formula & symmetry & case & theory & remark & result \\
\hline
(10-10) AgScGe surface & P-62m & 15.7 Å thick film & PET-OMat-S (machine-learned potential) & - & γ_surf 1.30 J/m2 \\
ordered Sn₀.₂₅Si₀.₇₅O₂ & C2 & - & PBE0@PBE & - & theoretical largest eigenvalue gap in the neighborhood of the Fermi level 6.204 eV; theoretical highest occupied to lowest unoccupied eigenvalue gap 6.204 eV \\
(100) ZnLaSbO surface & P4/nmm & 8.4 Å thick film & PET-OMat-S+D3(BJ) (machine-learned potential) & - & γ_surf 0.94 J/m2 \\
Al₂PtIr & P4/mmm & neutral vacant aluminum site, 32-atom supercell, referenced to the pure elements & PET-OMat-S (machine-learned potential) & - & formation energy 1.79 eV \\
(110) SnPbS₂ surface & Pmc2₁ & 5.9 Å thick film & GGA-PBE & - & VBM depth below vacuum 4.50 eV \\
(110) AlFeCo₂ surface & Fm-3m & 4.0 Å thick film & GGA-PBEsol & - & average DOS within approximately ±0.2 eV of the Fermi level 1.017 states/eV per atom; electron spin polarization in an energy window around E_F -50.34 %; largest on-site spin moment 2.589 Bohr magnetons \\
CuPt-ordered In₀.₅Al₀.₅P & - & - & GGA-PBE & - & E_f -0.42 eV atom⁻¹ \\
(001) Ti₂ZrN₃ surface & Immm & 18.6 Å thick film & MACE-MPA-0 (machine-learned potential) & - & γ_surf 2.69 J/m2 \\
Ga₃P₂Sb & P3m1 & neutral copper interstitial defect, 24 atoms/cell & GGA-PBE & doubtful & average DOS within approximately ±0.4 eV of the Fermi level 0.160 states/eV per atom \\
Al₅InN₆ & Cm & neutral vacant nitrogen site (site 3 of 6), 36-atom supercell, referenced to the pure elements & BLYP & doubtful: it includes the strain energy of another functional's geometry & formation energy 6.45 eV \\
(010) FeB-type TiSi surface & - & 7.3 Å thick film & GGA-PBE & - & average DOS within approximately ±0.2 eV of the Fermi level 0.676 states/eV per atom \\
NbSi2 & - & (0001) film, about 9 Å thick, with Cr for the outermost Nb & r²SCAN & - & average DOS within approximately ±0.2 eV of the Fermi level 0.576 states/eV per atom; electron spin polarization in an energy window around E_F -4.17 %; largest on-site spin moment 3.070 Bohr magnetons \\